[r2SCAN+rVV10] Hf3NbN4 (No. 166): electronic DOS in a window of about ±0.2 eV centered on the Fermi energy = 0.321 states/eV per atom
[rVV10] SnTe (No. 62): electronic DOS in a window of about ±0.4 eV centered on the Fermi energy = 0.085 states/eV per atom